Simulation summary

gas-phase ion-pair formation e⁻ + AlMe2(SiMe3) → AlMe(SiMe3)⁺ + CH3⁻ + e⁻ / CCSD(T)//ωB97X-D3(BJ) (remark: not checked against measurements) / E$_{th}$ (thermochemical, 0 K) 9.08 eV
low quartz (silicon dioxide), vanadium incorporated on the Si sublattice, charge 0, spin 1/2, about C2 symmetry, nucleus: O with 1 Si at 1.61 Å and 1 V at 1.77 Å, 1.77 Å from the atom with the most spin, mean of 2 alike / HSE06 / isotropic hyperfine parameter a for ¹⁷O 4.74 MHz / ¹⁷O axial hyperfine parameter b with A∥ = a + 2b -6.24 MHz / ¹⁷O nuclear quadrupole coupling e²Qq/h -3.62 MHz / EFG asymmetry (V$_{xx}$ − V$_{yy}$)/V$_{zz}$ 0.65 / Voronoi atomic spin population ρ 0.021 electrons / s-projected spin magnetization within the atom's PAW sphere -0.001 electrons
CH$_{3}$CO(ads) → CH$_{2}$CO(ads) + H(ads) on Si-terminated IrSi(011) (axes b < a < c) / r2SCAN+rVV10//rev-vdW-DF2 (remark: not checked against measurements) / energy change of the surface reaction, each species adsorbed on its own 0.12 eV
V_N near the Si$_{3}$N$_{4}$/Al$_{0.25}$Ga$_{0.75}$N interface on the polar faces of Al$_{0.25}$Ga$_{0.75}$N, in Al$_{0.25}$Ga$_{0.75}$N, 3.3 Å from interface 2 (Al$_{0.25}$Ga$_{0.75}$N (000$\bar{1}$), N face, against Si$_{3}$N$_{4}$), 1 Al + 3 Ga neighbours / r²SCAN (remark: one site in one model; the same calculation in HSE06 missed its lab check) / thermodynamic charge-state transition energy (+1/-1) from the valence band top of Al$_{0.25}$Ga$_{0.75}$N 2.35 eV
HCl adsorbed on TiN(111) terminated by a complete O layer on the sites of the next N layer, molecularly adsorbed at 1.08 per nm² / rev-vdW-DF2 (remark: not checked against measurements; an idealized termination) / energy of adsorption, negative when adsorption is favorable -0.17 eV
indium gallium zinc oxide in P2/m, Fe incorporated on the Ga sublattice, cation-ordered cell, M = 4 μB at charge +1, M = 5 μB at charge 0 / DD-r2SCAN + one-dimensional multiphonon theory with HSE06 coupling (remark: other routes probably dominate; depends on where the coupling is taken; such values missed their lab check badly, and real capture can be far faster) / direct multiphonon electron capture cross-section at 300 K, charge state +1 6.1e-22 cm²
bare Mo(110), reaction MoO2Cl2 → MoO2Cl* + Cl* at a full inhibitor layer of methanethiol (bound by MeSH → CH3S* + ½ H2; 7.8 per nm²), 1.54 nm² cell / optB88-vdW//r2SCAN+rVV10 (remark: not checked against measurements; an inhibitor lifts off the surface, over an unknown barrier; an unconfirmed saddle; includes a rearrangement of the surface; the inhibitors move aside, over an unknown barrier) / energy of the transition state with respect to the separated reactants -0.35 eV
tetragonal (P42/nmc) HfO2, clamped to the polar phase's (001) plane at +1% biaxial strain, in its own lowest orientation / HSE06 on r2SCAN+rVV10 geometries (remark: the same calculation in r2SCAN+rVV10 missed its lab check) / energy referenced to the polar Pca21 film 83.4 meV per formula unit
amorphous mixed oxide of indium, gallium and zinc in the atomic proportions 1:2:1, O atom (bonded to 1 Ga and 2 Zn at 1.84 to 1.95 Å), defect-free quenched configuration #1 / r2SCAN with semicore states (remark: such values missed their lab check; a learned potential made the glass) / nuclear quadrupole coupling constant C_Q of ¹⁷O 5.72 MHz
w-AlN:Sc with Sc at 33.3% of cation sites, (0001) growth plane, +1% biaxial strain, disorder represented by a single quasi-random Al$_{32}$Sc$_{16}$N$_{48}$ supercell / PBEsol (remark: the same calculation in r2SCAN+rVV10 missed its lab check) / piezoelectric coupling coefficient k$_{t}$^2 31.5 %
elemental silicon-I, defect pair of a substitutional Pt dopant and a substitutional N dopant, charge 0, spin 1/2, about C1 symmetry, nucleus: N with 3 Si at 1.88 Å and 1 Pt at 2.48 Å, part of the defect, 2.48 Å from the atom with the most spin / r2SCAN on HSE06 geometries (remark: this charge is never the stable one) / e²Qq/h (¹⁴N) -2.11 MHz / Voronoi atomic spin population ρ 0.018 electrons
the reaction RhF6* + Si* → RhF5* + SiF* on Si-terminated MnP-type RhSi(011) (axes b < a < c) / rev-vdW-DF2 (remark: this method missed its lab check; the path may rise further; a lower minimum lies just before the saddle; only an estimate, as no saddle converged; the top lies below the separated reactants or products) / activation energy relative to the separately adsorbed reactants -0.02 eV